1. LuAu4 [C2/m]: GGA-PBEsol average DOS within approximately ±0.4 eV of the Fermi level 0.249 states/eV per atom
2. HfNi4Cd [F-43m, no. 216]: TM formation enthalpy -0.4 eV/atom